Simulation summary

Fe3 Mo1 Zr2 (space group R-3m), Y replacing Zr, 1 in 12 by PBEsol (remark: doubtful: it relaxed to a cell whose proportions differ from the given one's by over 8%) => substitution energy 0.84 eV
Ag2 Cd1 Se2 Si1 Te2 (space group Fmm2), Bi replacing Te, 1 in 8 by PBEsol => substitution energy 1.13 eV
β′-MoO3 (space group P21/c), Ge substituting for Mo (site 2 of 2), 1 in 8 by HSE06 (remark: doubtful: it includes the strain energy of another functional's geometry) => substitution energy 5.73 eV
Ca2Ga2O5 (space group Ima2), Pb substituting for Ca, 1 in 8 by HSE06 => substitution energy 4.90 eV
Ir4 Mn1 Si3 Y2 (space group P-4m2), Sc replacing Y, 1 in 8 by HSE06 (remark: not the ground state; doubtful: the cells may differ in a second way, such as a distortion that only some of them made, so their differences needn't come from the stated change) => substitution energy 0.16 eV
Au2 Ni1 Pd6 Sn6 (space group P3m1), In replacing Sn (site 4 of 6), 1 in 18 by r2SCAN+SOC (remark: doubtful: it includes the strain energy of another functional's geometry) => substitution energy -0.31 eV
Fe1 La2 Li1 O6 (space group R-3), Rh replacing Fe, 1 in 4 by r2SCAN (remark: not the ground state) => substitution energy 2.59 eV
Cd1 S1 Te3 Zn3 (space group Pm), Br replacing Te (site 3 of 6), 1 in 12 by PBEsol => substitution energy 0.40 eV
Rb2PdO2 (space group Immm), S substituting for O, 1 in 14 by r2SCAN => substitution energy 0.85 eV
V2Si2O7 (space group C2/m), Ga substituting for Si, 1 in 6 by r2SCAN+D3(BJ) (remark: doubtful: it includes the strain energy of another functional's geometry) => substitution energy 2.76 eV
cadmium(II) fluoride (space group P4<sub>2</sub>/mnm), Zn replacing Cd, 1 in 8 by r2SCAN+SOC => substitution energy -0.28 eV
ordered In<sub>0.625</sub>Ga<sub>0.375</sub>Se (space group Pm), S replacing Se (site 8 of 8), 1 in 16 by SOGGA11 (remark: doubtful: it includes the strain energy of another functional's geometry) => substitution energy -0.08 eV
rock-salt niobium monocarbide (space group Fm-3m), Cd replacing Nb, 1 in 16 by SG4 => substitution energy 6.08 eV
Mg3 Pt2 Sn2 (space group P6<sub>3</sub>/mmc), Ag replacing Mg (11-fold site), 1 in 18 by PET-MAD-S 1.6 (machine-learned potential) => substitution energy 0.47 eV
BaZnP2O7 (space group P-1), Hg substituting for Zn, 1 in 4 by r2SCAN+D3(BJ)-ATM (remark: doubtful: it includes the strain energy of another functional's geometry) => substitution energy 2.91 eV
Cd2 Hg2 Se1 Te3 (space group Pmm2), Au replacing Hg, 1 in 8 by HSE06 (remark: doubtful: it includes the strain energy of another functional's geometry) => substitution energy 1.09 eV
La1 Ni1 S3 Sc1 (space group P2<sub>1</sub>/m), Cl replacing S (4-fold site), 1 in 12 by r2SCAN+rVV10 => substitution energy 0.55 eV
B1 In3 N4 (space group P6<sub>3</sub>mc), C replacing N (site 1 of 2), 1 in 16 by MACE-MPA-0 (machine-learned potential) => substitution energy 1.87 eV
Au3 Pt1 (space group P-6m2), Co replacing Pt, 1 in 9 by HSE06 (remark: doubtful: the run may have ended in a false, metastable or unconverged electronic or spin state) => substitution energy -0.19 eV
Cu1 Mn1 Te3 Y1 (space group Cmcm), Ga replacing Mn, 1 in 6 by r2SCAN (remark: doubtful: it includes the strain energy of another functional's geometry) => substitution energy 0.67 eV
HfZr6C2N5 (space group Imm2), P substituting for N (site 4 of 5), 1 in 10 by r2SCAN (remark: doubtful: two programs disagree under PBEsol) => substitution energy 2.82 eV
rhombohedral Al4C3 (space group R-3m), Cu substituting for Al (site 2 of 2), 1 in 16 by LDA (remark: doubtful: it includes the strain energy of another functional's geometry) => substitution energy 3.09 eV
calcium hafnate (space group Cmcm), La replacing Ca (4-fold site), 1 in 8 by PBEsol => substitution energy 0.85 eV
Ge1 Mg1 O6 Sn2 (space group R3), In replacing Sn (site 1 of 2), 1 in 8 by HSE06 (remark: doubtful: it includes the strain energy of another functional's geometry) => substitution energy 0.76 eV
wurtz-stannite copper zinc silicon sulfide, Ca replacing Cu, 1 in 8 by r2SCAN+rVV10 (remark: doubtful: it includes the strain energy of another functional's geometry) => substitution energy -0.75 eV
Br2 Cl1 Cs4 H1 (space group P2/m), S replacing Br (site 2 of 2), 1 in 8 by PBEsol => substitution energy 2.98 eV
ordered Cs<sub>1.5</sub>Li<sub>1.5</sub>As (space group R-3m), S replacing As, 1 in 8 by HSE06 (remark: doubtful: it includes the strain energy of another functional's geometry) => substitution energy -0.50 eV
AlTiNbO6 (space group Cc), Ge substituting for Al, 1 in 4 by MACE-MPA-0+D3(BJ) (machine-learned potential) => substitution energy 3.14 eV
Ga1 La5 Te8 (space group I-4), Sr replacing La (site 2 of 2), 1 in 10 by r2SCAN => substitution energy 1.03 eV
ZrPd6In (space group P4/mmm), Sc substituting for Zr, 1 in 4 by MACE-MPA-0 (machine-learned potential) => substitution energy 0.00 eV
ordered NbAs<sub>0.25</sub>P<sub>0.75</sub> (space group Cm), Te replacing As (site 1 of 2), 1 in 4 by r2SCAN => substitution energy 1.46 eV
Cr1 O8 Rb3 (space group I-42m), Mn replacing Cr, 1 in 4 by PBEsol (remark: doubtful) => substitution energy 1.67 eV